Calculated properties

* rhombohedral Nb2CN (space group R-3m): GGA-PBE D(E) averaged from about 0.2 eV below to about 0.2 eV above E_F 0.311 states/eV per atom, average v_F 7.211 10⁵ m/s
* monoclinic Fe3CoB4 (space group Pm), uniaxial strain ε = +1% along [001]: r²SCAN D(E) averaged from about 0.2 eV below to about 0.2 eV above E_F 0.573 states/eV per atom, spin polarization near the Fermi level -29.35 %, maximum local spin moment 2.096 μB, strain energy E_s 0.691 meV per atom, uniaxial normal stress (compression negative) 2.953 GPa
* cubic TaGe (space group F-43m): r²SCAN D(E) averaged from about 0.2 eV below to about 0.2 eV above E_F 0.685 states/eV per atom, average v_F 4.365 10⁵ m/s
* monoclinic Ti2MoFe (space group P2/m), uniaxial strain ε = -1% along [001]: GGA-PBE D(E) averaged from about 0.2 eV below to about 0.2 eV above E_F 1.121 states/eV per atom, average v_F 3.101 10⁵ m/s, spin polarization near the Fermi level -2.16 %, maximum local spin moment 0.847 μB, strain energy E_s 0.664 meV per atom, uniaxial normal stress (compression negative) -1.384 GPa
* rhombohedral Ti2VTa2C5 (space group R-3m), +3% (0001) biaxial strain, out-of-plane dimension fixed: MS2 D(E) averaged from about 0.2 eV below to about 0.2 eV above E_F 0.372 states/eV per atom
* rhombohedral ZrTaCSi (space group R3m): vdW-DF D(E) averaged from about 0.2 eV below to about 0.2 eV above E_F 0.642 states/eV per atom, average v_F 3.981 10⁵ m/s
* rhombohedral CoZnAsBr (space group R3m), +2.4% (0001) biaxial strain, out-of-plane dimension fixed: GGA-PBE D(E) averaged from about 0.2 eV below to about 0.2 eV above E_F 0.417 states/eV per atom, average v_F 3.601 10⁵ m/s
* tetragonal RuPdZnPb (space group P4mm): r2SCAN+rVV10 D(E) averaged from about 0.2 eV below to about 0.2 eV above E_F 0.394 states/eV per atom, average v_F 5.166 10⁵ m/s
* tetragonal TaVN2 (space group P4/mmm): r²SCAN D(E) averaged from about 0.2 eV below to about 0.2 eV above E_F 0.502 states/eV per atom, spin polarization near the Fermi level 41.94 %, maximum local spin moment 1.961 μB
* tetragonal ordered Ti0.5Zr0.5N (space group P4/mmm), at p = 8 GPa: GGA-PBE D(E) averaged from about 0.2 eV below to about 0.2 eV above E_F 0.408 states/eV per atom, average v_F 7.429 10⁵ m/s
* TaRu2Ag (space group Fm-3m): GGA-PBEsol D(E) averaged from about 0.2 eV below to about 0.2 eV above E_F 1.312 states/eV per atom, average v_F 3.043 10⁵ m/s
* trigonal PtNiGe3 (space group P3m1): GGA-PBEsol D(E) averaged from about 0.2 eV below to about 0.2 eV above E_F 0.485 states/eV per atom
* trigonal Sn2Ge3C3 (space group P3m1): GGA-PBE D(E) averaged from about 0.2 eV below to about 0.2 eV above E_F 0.156 states/eV per atom
* Nb2CAs MAX phase (space group P6_3/mmc): LDA+SOC D(E) averaged from about 0.2 eV below to about 0.2 eV above E_F 0.357 states/eV per atom
* monoclinic RuFe (space group Cm): GGA-PBEsol (remark: doubtful) D(E) averaged from about 0.2 eV below to about 0.2 eV above E_F 1.428 states/eV per atom
* NiSe (space group P42/mmc), +1.5% uniaxial strain along [001]: r2SCAN+SOC (remark: doubtful: the average over energy may be far from the value at the Fermi level itself, and can even change the other way) D(E) averaged from about 0.2 eV below to about 0.2 eV above E_F 0.543 states/eV per atom
* LaInGa (space group P-6m2): TPSS D(E) averaged from about 0.2 eV below to about 0.2 eV above E_F 0.549 states/eV per atom, average v_F 5.146 10⁵ m/s
* Rh3Pb2S2 (space group R-3m): r²SCAN D(E) averaged from about 0.2 eV below to about 0.2 eV above E_F 0.512 states/eV per atom
* trigonal Ga2NP (space group P3m1): GGA-PBE D(E) averaged from about 0.2 eV below to about 0.2 eV above E_F 0.079 states/eV per atom
* cubic CuZn (space group Pm-3m), in the AuZn lattice: GGA-PBEsol D(E) averaged from about 0.2 eV below to about 0.2 eV above E_F 0.280 states/eV per atom, average v_F 13.10 10⁵ m/s
* B2 LiAu: PW91 D(E) averaged from about 0.2 eV below to about 0.2 eV above E_F 0.243 states/eV per atom
* CuWO3 (space group Pm-3m): PBE+U D(E) averaged from about 0.2 eV below to about 0.2 eV above E_F 0.228 states/eV per atom
* orthorhombic LiYInP2 (space group Pmmm): LAK (remark: doubtful: the k-mesh, or the interpolation on it, may be too coarse) D(E) averaged from about 0.2 eV below to about 0.2 eV above E_F 0.260 states/eV per atom
* In3NAs2 (space group P3m1): r²SCAN D(E) averaged from about 0.2 eV below to about 0.2 eV above E_F 0.107 states/eV per atom
* monoclinic Na2PtVO4 (space group C2/m), in the Na2NiVO4 lattice: GGA-PBE (remark: doubtful) D(E) averaged from about 0.2 eV below to about 0.2 eV above E_F 0.466 states/eV per atom
* orthorhombic ordered Ta0.5Nb0.5As (space group Pmm2): r²SCAN D(E) averaged from about 0.2 eV below to about 0.2 eV above E_F 0.162 states/eV per atom
* rhombohedral RuCo2PtSi4 (space group R-3m): GGA-PBEsol D(E) averaged from about 0.2 eV below to about 0.2 eV above E_F 0.476 states/eV per atom
* orthorhombic BaY2FeO5 (space group Immm): GGA-PBEsol D(E) averaged from about 0.2 eV below to about 0.2 eV above E_F 0.368 states/eV per atom, spin polarization near the Fermi level -74.59 %, maximum local spin moment 2.775 μB
* HfNi5 (space group F-43m), at 10 GPa: GGA-PBE D(E) averaged from about 0.2 eV below to about 0.2 eV above E_F 1.071 states/eV per atom, spin polarization near the Fermi level -13.38 %, maximum local spin moment 0.174 μB
* VH (space group Fm-3m), on the lattice of NiH: GGA-PBE D(E) averaged from about 0.2 eV below to about 0.2 eV above E_F 0.701 states/eV per atom, average v_F 3.520 10⁵ m/s
* Mn2NiCuSb2 (space group R3m), +1.6% uniaxial strain along [0001]: GGA-PBE D(E) averaged from about 0.2 eV below to about 0.2 eV above E_F 0.340 states/eV per atom, spin polarization near the Fermi level 6.27 %, maximum local spin moment 3.998 μB
* monoclinic Ir2Pd2GeSi3 (space group Pm): DFT-LDA D(E) averaged from about 0.2 eV below to about 0.2 eV above E_F 0.240 states/eV per atom